monoclinic Sr2LuWO6 [C2/m, monoclinic], +2.25% shear strain between [100] and [010] / DFT (r2SCAN) (remark: without LO-TO splitting) / top optical phonon 811 cm-1
trigonal MoZr2C3 [P3m1, trigonal] / DFT (PBEsol) (remark: without LO-TO splitting) / top optical phonon 703 cm-1
NaSrInF6 [P312], at 5 GPa / DFT (r2SCAN) (remark: without LO-TO splitting) / top optical phonon 529 cm-1
tetragonal CaIrSn [P4/nmm, tetragonal] / PET-OMat-S (machine-learned potential) (remark: without LO-TO splitting) / top optical phonon 201 cm-1
cubic K2SnH6 [Fm-3m, cubic] / DFT (PBEsol) (remark: without LO-TO splitting) / top optical phonon 1525 cm-1
MgHgS2 [R3m] / DFT (r2SCAN) (remark: without LO-TO splitting) / top optical phonon 331 cm-1
InB5P3Sb3 [P3m1] / MACE-MPA-0 (machine-learned potential) (remark: without LO-TO splitting) / top optical phonon 567 cm-1
rhombohedral LuLaO2 [R-3m, rhombohedral] / SevenNet-l3i5 (machine-learned potential) (remark: without LO-TO splitting) / top optical phonon 498 cm-1
monoclinic Cd3ZnS3Te [Pm, monoclinic], -0.5% biaxial strain in the (010) plane / Stillinger-Weber (force field) (remark: without LO-TO splitting) / top optical phonon 430 cm-1
tetragonal ScZr2Zn [I-4m2, tetragonal] / PET-OMAD-S (machine-learned potential) (remark: without LO-TO splitting) / top optical phonon 232 cm-1
Ga3AlP2Sb2 [R3m], +2.4% uniaxial strain along [11-20], other dimensions held / DFT (r2SCAN) (remark: without LO-TO splitting) / top optical phonon 424 cm-1
BaNi3Ag2 [P6/mmm] / MACE-MPA-0 (machine-learned potential) (remark: without LO-TO splitting) / top optical phonon 205 cm-1
PdAuZn10 [C2/m] / hybrid DFT (HSE06) (remark: without LO-TO splitting) / top optical phonon 197 cm-1
D022 TaNi3, +1.2% biaxial strain in the (100) plane / hybrid DFT (HSE06) (remark: without LO-TO splitting) / top optical phonon 260 cm-1
rhombohedral BaMgS2O8 [R-3, rhombohedral], +2.4% biaxial strain in the (10-10) plane / DFT (PBEsol) (remark: without LO-TO splitting) / top optical phonon 1133 cm-1
rhombohedral BaPt2Cd [R-3m, rhombohedral] / PET-OMat-S (machine-learned potential) (remark: without LO-TO splitting) / top optical phonon 178 cm-1
AgHg2GaS4 [I-42m], -1% biaxial strain in the (001) plane / HISS+SOC (remark: without LO-TO splitting) / top optical phonon 355 cm-1
tetragonal BaSe2S [P-421m, tetragonal] / PET-OMat-S (machine-learned potential) (remark: without LO-TO splitting) / top optical phonon 348 cm-1
rutile SnO2 [P42/mnm], +3% biaxial strain in the (100) plane / DFT-LDA (remark: without LO-TO splitting) / top optical phonon 734 cm-1; vs expt.: unstrained SnO2 (rutile, P42/mnm): highest zone-centre phonon = 782 cm⁻¹ (single crystal, B2g)
hexagonal VNiSi [P63/mmc, hexagonal] / PET-OMat-S (machine-learned potential) (remark: without LO-TO splitting) / top optical phonon 392 cm-1
monoclinic HgCdS2 [Cm, monoclinic] / DFT (PBEsol) (remark: without LO-TO splitting) / top optical phonon 292 cm-1
rhombohedral In3Ga2P4Sb [R3m, rhombohedral] / N12 (remark: without LO-TO splitting) / top optical phonon 362 cm-1
triclinic Ta8MnMo [P-1, triclinic], at 7.5 GPa / MACE-MPA-0 (machine-learned potential) (remark: without LO-TO splitting) / top optical phonon 244 cm-1
cubic VMo3 [Fm-3m, cubic] / PET-OMat-S (machine-learned potential) (remark: without LO-TO splitting) / top optical phonon 260 cm-1